Relaxed structures from a DFT study of the reaction HCl* + O* → OH* + Cl* on Al-terminated θ-CuAl2(001) precovered with 13.7 O per nm²

They can include metastable forms and reference structures, such as a clean host or a free molecule. Learned potentials proposed many of the starting structures, and made any amorphous part.

A slab (Al64Cu24O20), relaxed in rev-vdW-DF2 with the first 48 atoms held:
108
Lattice="12.0884 0 0 0 12.0884 0 0 0 25" pbc="T T F"
Al 3.979 0.957 6
Al 10.023 0.957 6
Al 0.957 2.065 6
Al 7.001 2.065 6
Al 5.088 3.979 6
Al 11.132 3.979 6
Al 2.065 5.088 6
Al 8.11 5.088 6
Al 3.979 7.001 6
Al 10.023 7.001 6
Al 0.957 8.11 6
Al 7.001 8.11 6
Al 5.088 10.023 6
Al 11.132 10.023 6
Al 2.065 11.132 6
Al 8.11 11.132 6
Cu 0 0 7.218
Cu 6.044 0 7.218
Cu 3.022 3.022 7.218
Cu 9.066 3.022 7.218
Cu 0 6.044 7.218
Cu 6.044 6.044 7.218
Cu 3.022 9.066 7.218
Cu 9.066 9.066 7.218
Al 2.065 0.957 8.435
Al 8.11 0.957 8.435
Al 5.088 2.065 8.435
Al 11.132 2.065 8.435
Al 0.957 3.979 8.435
Al 7.001 3.979 8.435
Al 3.979 5.088 8.435
Al 10.023 5.088 8.435
Al 2.065 7.001 8.435
Al 8.11 7.001 8.435
Al 5.088 8.11 8.435
Al 11.132 8.11 8.435
Al 0.957 10.023 8.435
Al 7.001 10.023 8.435
Al 3.979 11.132 8.435
Al 10.023 11.132 8.435
Cu 0 0 9.653
Cu 6.044 0 9.653
Cu 3.022 3.022 9.653
Cu 9.066 3.022 9.653
Cu 0 6.044 9.653
Cu 6.044 6.044 9.653
Cu 3.022 9.066 9.653
Cu 9.066 9.066 9.653
Al 6.872 8.204 10.613
Al 11.085 3.884 10.726
Al 2.138 5.152 10.744
Al 6.96 2.17 10.754
Al 9.9 6.803 10.767
Al 5.045 10.131 10.767
Al 2.124 11.203 10.799
Al 9.967 0.805 10.885
Al 3.996 1.11 10.904
Al 5.068 4.106 10.86
Al 4.016 7.151 10.918
Al 1.011 2.097 10.975
Al 7.996 4.846 10.986
Al 1.108 7.979 11.046
Al 8.038 10.904 11.005
Al 10.888 10.056 11.082
Cu 0 5.808 11.944
Cu 6.197 0.206 11.965
Cu 6.215 6.271 11.994
Cu 0.043 0.145 12.095
Cu 8.944 2.705 12.113
Cu 3.091 3.276 12.068
Cu 8.746 8.647 12.059
Cu 3.181 9.26 12.168
O 11.922 8.911 12.281
Al 1.206 9.841 13.32
Al 4.808 10.695 13.431
Al 4.498 4.972 13.588
Al 11.545 2.025 13.749
O 10.384 3.345 13.69
Al 1.582 4.471 13.664
O 5.449 0.238 13.775
Al 7.47 3.676 13.847
Al 10.4 5.071 13.937
O 0.096 5.372 13.873
O 5.618 6.376 13.851
O 0.203 11.194 13.88
Al 8.616 0.971 14.014
Al 2.634 2.036 14.032
Al 8.431 6.931 13.979
O 5.67 3.672 14.135
Al 11.345 8.184 14.092
Al 7.881 9.627 14.115
O 2.868 5.69 14.205
O 6.044 9.672 14.159
O 8.489 5.12 14.259
O 10.219 6.842 14.312
Al 2.715 7.55 14.293
O 8.616 11.274 14.34
O 1.022 2.755 14.43
Al 10.549 11.156 14.417
O 1.045 8.312 14.46
O 10.398 0.875 14.606
Al 5.495 1.857 14.556
Al 5.67 7.963 14.704
O 7.357 2.011 14.791
O 10.424 9.471 14.813
O 7.495 7.98 15.073
O 3.864 1.838 15.204
O 4.033 8.083 15.279
